First-principles data

Zr3Sc13 (Amm2, No. 38) by DFT (r2SCAN) => average atomic basin volume of scandium from Bader analysis 19.8 Å3, average atomic basin volume of zirconium from Bader analysis 43.9 Å3
CuNiTi2 (Pmm2, No. 25) by DFT (r2SCAN) => average atomic basin volume of titanium from Bader analysis 10.7 Å3, average atomic basin volume of nickel from Bader analysis 17.0 Å3, average atomic basin volume of copper from Bader analysis 16.4 Å3
AuPd4Nb (C2/m, No. 12) by DFT (r2SCAN) => average atomic basin volume of niobium from Bader analysis 13.1 Å3, average atomic basin volume of palladium from Bader analysis 15.7 Å3, average atomic basin volume of gold from Bader analysis 17.5 Å3
Fe4MnTi5 (P4/mmm, No. 123) by DFT (r2SCAN) => average atomic basin volume of titanium from Bader analysis 9.5 Å3, average atomic basin volume of manganese from Bader analysis 16.0 Å3, average atomic basin volume of iron from Bader analysis 16.1 Å3